DFT results

compound & symmetry & case & functional & remark & result \\
\hline
ordered Hf0.5Zr0.5ReSi & Pm & - & r²SCAN & doubtful: it includes the strain energy of another functional's geometry & energy relative to the ordered Amm2 structure -0.326 meV/atom \\
Co2TaTiSi2 & P21/m & - & GGA-PBEsol & - & D(E) averaged from about 0.4 eV below to about 0.4 eV above EF 0.653 states/eV per atom \\
Fe3CrZr2 & Amm2 & - & GGA-PBE & - & lattice parameter along the a axis 8.193 Å; b 4.918 Å; cell length c 8.633 Å \\
SnSe2 & - & sheet & GGA-PBEsol & without LO-TO splitting & highest optical phonon frequency at Γ 260 cm⁻¹ \\
GaAlN2 & R-3m & - & GGA-PBEsol & - & formation energy -0.76 eV atom⁻¹ \\
MgTeO4 & Cmcm & - & MACE-MPA-0 (machine-learned potential) & - & B0 53 GPa \\
δ-Ga3Ni5 & - & ε = +2% along [001], all other strain components zero & r²SCAN & - & D(E) averaged from about 0.2 eV below to about 0.2 eV above EF 0.481 states/eV per atom; strain energy 3.777 meV/atom; uniaxial stress (tension positive) 5.096 GPa \\
InAlPSb & R3m & on the lattice of InGaPSb & GGA-PBE & - & elastic stiffness constant C44 24.99 GPa; polycrystalline Poisson's ratio ν (Hill average) 0.268; longitudinal sound velocity vl (polycrystalline) 4.609 km s⁻¹; transverse elastic wave velocity in the polycrystal 2.595 km s⁻¹; Debye temperature from elastic constants 282.6 K \\